{"compound": "CsCoAmSe3", "space_group": "Cmcm", "method": "r2SCAN+rVV10", "number of electrons in occupied 5p states per Cs atom": 6.0, "centre of gravity of the occupied Cs 5p states with respect to the Fermi energy [eV]": -8.58, "number of electrons in occupied 3d states per Co atom": 7.5, "centre of gravity of the occupied Co 3d states with respect to the Fermi energy [eV]": -2.72, "number of electrons in occupied 6d states per Am atom": 2.1, "number of electrons in occupied 5f states per Am atom": 6.4}
{"compound": "YSc5", "space_group": "Cm, monoclinic", "method": "DFT-r2SCAN", "number of electrons in occupied 4d states per Y atom": 2.3, "centre of gravity of the occupied Y 4d states with respect to the Fermi energy [eV]": -1.13, "number of electrons in occupied 3d states per Sc atom": 1.8, "centre of gravity of the occupied Sc 3d states with respect to the Fermi energy [eV]": -0.93}
{"compound": "KHg2PdF8", "space_group": "P-1, triclinic", "method": "DFT-r2SCAN", "number of electrons in occupied 3p states per K atom": 6.0, "K 3p-band center vs. VBM (occupied states) [eV]": -10.62, "number of electrons in occupied 5d states per Hg atom": 9.8, "Hg 5d-band center vs. VBM (occupied states) [eV]": -4.76, "number of electrons in occupied 4d states per Pd atom": 7.9, "Pd 4d-band center vs. VBM (occupied states) [eV]": -2.50}
{"compound": "ZrIrAl", "space_group": "Amm2, orthorhombic", "method": "DFT-r2SCAN", "number of electrons in occupied 4d states per Zr atom": 3.0, "centre of gravity of the occupied Zr 4d states with respect to the Fermi energy [eV]": -2.27, "number of electrons in occupied 5d states per Ir atom": 8.0, "centre of gravity of the occupied Ir 5d states with respect to the Fermi energy [eV]": -3.25, "number of electrons in occupied 3p states per Al atom": 2.4, "centre of gravity of the occupied Al 3p states with respect to the Fermi energy [eV]": -3.49}
{"compound": "La3Ni2Rh6Pt", "space_group": "R-3m, rhombohedral", "method": "DFT-r2SCAN", "number of electrons in occupied 5d states per La atom": 2.2, "centre of gravity of the occupied La 5d states with respect to the Fermi energy [eV]": -2.69, "number of electrons in occupied 4f states per La atom": 0.2, "centre of gravity of the occupied La 4f states with respect to the Fermi energy [eV]": -1.86, "number of electrons in occupied 3d states per Ni atom": 8.8, "centre of gravity of the occupied Ni 3d states with respect to the Fermi energy [eV]": -1.68}
{"compound": "Nb2V3Ga", "space_group": "R-3m, rhombohedral", "method": "DFT-r2SCAN", "number of electrons in occupied 4d states per Nb atom": 4.3, "centre of gravity of the occupied Nb 4d states with respect to the Fermi energy [eV]": -1.61, "number of electrons in occupied 3d states per V atom": 4.0, "centre of gravity of the occupied V 3d states with respect to the Fermi energy [eV]": -1.41, "number of electrons in occupied 4s states per Ga atom": 1.1, "centre of gravity of the occupied Ga 4s states with respect to the Fermi energy [eV]": -7.27}
{"compound": "La3ScAu2", "space_group": "Ibam, orthorhombic", "method": "DFT-r2SCAN", "number of electrons in occupied 5d states per Au atom": 9.4, "centre of gravity of the occupied Au 5d states with respect to the Fermi energy [eV]": -5.13}
{"compound": "NiPTe", "space_group": "Pbcn, orthorhombic", "method": "r2SCAN+rVV10", "number of electrons in occupied 5p states per Te atom": 4.2, "centre of gravity of the occupied Te 5p states with respect to the Fermi energy [eV]": -4.03}